Calculated properties

| Formula | System | Theory | Remark | Result |
|---|---|---|---|---|
| In(C2H4NO2)2(H2O)2+ + C2H4NO2- = In(C2H4NO2)3 + 2 H2O (in aqueous solution) | ligand, in any protonation state: glycinate | ωB97M-V/C-PCM//B3LYP-D4 with no outer waters | the same calculation in ωB97M-V/SMD missed its lab check | log stability constant (log₁₀ K) at 25 °C 20.5 |
| the aqueous equilibrium [Cd(C2H3N3)(H2O)5]²⁺ + C2H3N3 ⇌ [Cd(C2H3N3)2(H2O)4]²⁺ + H2O | ligand, in any protonation state: 1,2,4-triazole | ωB97M-V/C-PCM//B3LYP-D4 with no outer waters | the same calculation in ωB97M-V/SMD missed its lab check | log stability constant (log₁₀ K) at 25 °C 1.6 |
| solution-phase equilibrium C6H12NO4⁻ + [Co(H2O)6]²⁺ ⇌ [Co(C6H12NO4)(H2O)2]⁺ + 4 H2O (solvent: water) | ligand, in any protonation state: bicinate | ωB97M-V/SMD//B3LYP-D4 with no outer waters | this method missed its lab check; the method's mean absolute error on like measurements is 9.3 log units | log stability constant (log₁₀ K) at 25 °C 17.6; standard Gibbs energy of reaction (Δ_rG°) at 25 °C -100.6 kJ/mol |
| reaction [Fe(C3H4N2)(H2O)5]²⁺ + C3H4N2 ⇌ [Fe(C3H4N2)2(H2O)4]²⁺ + H2O in aqueous solution | ligand, in any protonation state: pyrazole | PBE0-D3(BJ)/SMD//B3LYP-D4 with no outer waters | the same calculation in ωB97M-V/SMD missed its lab check; the method's mean absolute error on like measurements is 10.0 log units | log stability constant (log₁₀ K) at 25 °C 0.2 |
| reaction [Fe(H2O)6]³⁺ + C6H15NO3 ⇌ [Fe(C6H15NO3)(H2O)5]³⁺ + H2O in aqueous solution | ligand, in any protonation state: triethanolamine | LC-ωPBE-D3(BJ)/SMD//B3LYP-D4 with no outer waters | the same calculation in ωB97M-V/SMD missed its lab check; the method's mean absolute error on like measurements is 10.4 log units | log stability constant (log₁₀ K) at 25 °C 21.5 |
| the aqueous equilibrium [Sn(H2PO4)(H2O)4]⁺ + H2PO4⁻ ⇌ [Sn(H2PO4)2(H2O)] + 3 H2O | ligand, in any protonation state: phosphate | r²SCAN-D4/SMD//B3LYP-D4 with no outer waters | the same calculation in ωB97M-V/SMD missed its lab check; the method's mean absolute error on like measurements is 10.1 log units | log stability constant (log₁₀ K) at 25 °C 10.5 |
| [Ce(H2O)8]³⁺(aq) + C9H6NO⁻(aq) ⇌ [Ce(C9H6NO)(H2O)6]²⁺(aq) + 2 H2O | ligand, in any protonation state: 8-hydroxyquinolinate | ωB97M-V/SMD//B3LYP-D4 with 12 explicit outer waters | this method missed its lab check; the method's mean absolute error on like measurements is 2.5 log units | log stability constant (log₁₀ K) at 25 °C 8.0; standard Gibbs energy of reaction (Δ_rG°) at 25 °C -45.9 kJ/mol |
| aqueous complexation of [Zn(C2H8N2)2(H2O)2]²⁺ by C2H8N2 yielding [Zn(C2H8N2)3]²⁺ + 2 H2O | ligand, in any protonation state: ethylenediamine | PBE0-D3(BJ)/SMD//B3LYP-D4 with 12 explicit outer waters | the same calculation in ωB97M-V/SMD missed its lab check; the method's mean absolute error on like measurements is 3.3 log units; a structure keeps a stray imaginary mode | log stability constant (log₁₀ K) at 25 °C 3.7 |